1. NbMo2TiTe7Se (Pm): PET-OMat-S (machine-learned potential) (remark: doubtful: it includes the strain energy of another functional's geometry) formation energy -0.42 eV per atom
2. Ga10InAlP8As4 (Cm): SevenNet-0 (machine-learned potential) G_VRH 29.30 GPa, polycrystalline Young's modulus (Hill) 77.01 GPa, maximum phonon frequency at Γ (simulation cell) 386.0 1/cm, E_mix (ref. InGa5P4As2 and AlGa5P4As2, both P3m1) -2.131 meV atom⁻¹, Poisson's ratio (Voigt–Reuss–Hill average) 0.314, empirically predicted hardness HV 4.425 GPa
3. Mn4Al3Ga9 (P2/m): PBEsol+DMFT largest screened d-shell local moment in the paramagnetic phase 0.823 Bohr magnetons, largest unscreened (instantaneous) d-shell local moment 2.051 Bohr magnetons, mass enhancement m*/m 1.885
4. Ba4SbS2 (Cmcm): PBEsol compression modulus 33 GPa
5. TiMn2Se4 (P1), I-on-Se substitution (next to 3 Mn and 1 Ti), 1 out of 20: r2SCAN substitution energy 0.44 eV
6. Sc5SiS4(110) surface (I4/m), 17.5 Å thin film: MS-B86bl calculated bandgap energy 0.00 eV
7. Ca2NaNTe (C2/m): HSE06 atomic volume 22.3 Å^3/atom
8. Al5GaS6 (Cm): LDA (remark: doubtful: it includes the strain energy of another functional's geometry) E_mix (ref. GaS and AlS, both C2/m) -1.388 meV atom⁻¹